Q: What does ωB97X-D3(BJ) give for gaseous CF3CF2CHF2 (name: 1,1,1,2,2,3,3-heptafluoropropane)?
A: The zero point energy (ZPE) is 1.376 eV.

Q: What does ωB97X-D3(BJ) give for gaseous N2H4⁺ (doublet, cation of: hydrazine)?
A: The zero point energy (ZPE) is 1.411 eV, the lowest harmonic wavenumber ν̃_min is 49 cm-1 and the highest harmonic vibrational frequency is 3684 cm-1.

Task: estimate the ωB97X-D3(BJ) result for gaseous GeCl3(OMe) (name: trichloro(methoxy)germane).
Answer: zero point energy (ZPE) 1.283 eV

Task: estimate the ωB97X-D3(BJ) result for gaseous Ni(PH3)⁻ (doublet, anion of: (phosphine)nickel).
Answer: zero point energy (ZPE) 0.673 eV, lowest harmonic wavenumber ν̃_min 134 cm-1 and highest harmonic vibrational frequency 2473 cm-1